Task: estimate the PBE result for orthorhombic Nb4MoB5 (Cmcm, no. 63).
Answer: magnetization M 0.00 Bohr magnetons per atom